Calculated properties

monoclinic HfO2 (space group P21/c, #14), interstitial O, total magnetic moment 1 μB for q = +1 and 0 μB for q = 0 by hybrid DFT (HSE06) (remark: the host also self-traps holes; such energies were too low in their lab check) -> vertical photoionisation energy for hole release from charge state +1 2.72 eV